Computed values

| Compound | Symmetry | Case | Theory | Remark | Result |
|---|---|---|---|---|---|
| TaW3S4Se4 | Pmm2 | neutral Se vacancy (next to 3 W), 24-atom cell | GFN1-xTB (tight binding) | - | near-Fermi-level density of states (DOS, window half-width ≈ 0.4 eV) 0.368 states/eV per atom |
| B2 NiAl | Pm-3m | Cr on the Ni site, 6.25% Cr | OFR2 | doubtful: the cell isn't fully relaxed | near-Fermi-level density of states (DOS, window half-width ≈ 0.4 eV) 0.508 states/eV per atom; degree of spin polarisation around EF -10.33 %; total spin moment ms of the cell 2.328 μ_B; largest single-site spin moment (m_max) 2.272 μ_B |
| TaIr4Al5 | P4/mmm | Zr substituting for Ta, 1 in 4 | r²SCAN+SOC | - | near-Fermi-level density of states (DOS, window half-width ≈ 0.4 eV) 0.239 states/eV per atom |
| CaTaAs2 | R-3m | Sr on the Ca site, 1 in 7 | PBEsol | - | near-Fermi-level density of states (DOS, window half-width ≈ 0.4 eV) 0.433 states/eV per atom |
| Pt7Cu | Fm-3m | Zn on the Pt site (next to 12 Pt), 1 in 28 | HSE06 | - | near-Fermi-level density of states (DOS, window half-width ≈ 0.4 eV) 0.747 states/eV per atom |
| B1 CrN | - | Hf on the Cr site, 12.5% Hf | r2SCAN | not the ground state | near-Fermi-level density of states (DOS, window half-width ≈ 0.4 eV) 0.144 states/eV per atom; degree of spin polarisation around EF 6.85 %; total spin moment ms of the cell 20.36 μ_B; largest single-site spin moment (m_max) 2.612 μ_B |
| Mo3Ga4 | Immm | - | LDA | - | near-Fermi-level density of states (DOS, window half-width ≈ 0.4 eV) 0.585 states/eV per atom |
| Ca2AgAl7 | P4mm | neutral Al antisite on the Ag site, 40-atom cell | r²SCAN+SOC | - | near-Fermi-level density of states (DOS, window half-width ≈ 0.4 eV) 0.234 states/eV per atom |
| Ba2Au4In3Sb | C222 | Pb on the In site (5-fold site), 1 in 9 | rev-vdW-DF2 | - | near-Fermi-level density of states (DOS, window half-width ≈ 0.4 eV) 0.520 states/eV per atom |
| CoNi3Cu4 | Cmm2 | neutral Cu antisite on the Co site, 32-atom cell | r2SCAN | - | near-Fermi-level density of states (DOS, window half-width ≈ 0.4 eV) 0.821 states/eV per atom; degree of spin polarisation around EF -53.96 %; total spin moment ms of the cell 10.91 μ_B; largest single-site spin moment (m_max) 1.997 μ_B |
| Ti2OF5 | Imm2 | Nb on the Ti site, 1 in 8 | r2SCAN | - | near-Fermi-level density of states (DOS, window half-width ≈ 0.4 eV) 0.330 states/eV per atom; degree of spin polarisation around EF 93.99 %; total spin moment ms of the cell 5 μ_B; largest single-site spin moment (m_max) 0.615 μ_B |
| Pb2CdSnTe4 | P4mm | neutral vacancy on the Cd sublattice, 32-atom cell | PBEsol | - | near-Fermi-level density of states (DOS, window half-width ≈ 0.4 eV) 0.399 states/eV per atom |